At the r²SCAN+rVV10 level, C12H10CoN8 (P-1) shows a m_e* at 10° from [1−1−1] of 33 m_0.
At the r²SCAN+rVV10 level, C₆H₁₄Cl₅MoN₂O₂ (P-1) shows an electron occupation of the 2p subshell per nitrogen atom of 2.7, a centre of gravity of the occupied N 2p states with respect to the top of the valence band of -5.86 eV, an electron occupation of the 1s subshell per hydrogen atom of 0.6, a centre of gravity of the occupied H 1s states with respect to the top of the valence band of -6.10 eV, an electron occupation of the 4d subshell per molybdenum atom of 3.8 and a centre of gravity of the occupied Mo 4d states with respect to the top of the valence band of -4.12 eV.
According to r²SCAN + SOC, MgFeAlO₄ (Imma) has a magnetocrystalline anisotropy energy per unit volume of 0.14 MJ/m³ and a magnetic anisotropy energy (MAE) of 0.062 meV per magnetic atom.
At the r2SCAN level, Ca2Rh2Sn (Immm) shows a closest Rh–Sn contact distance of 2.64 angstrom and a closest Ca–Rh contact distance of 3.08 angstrom.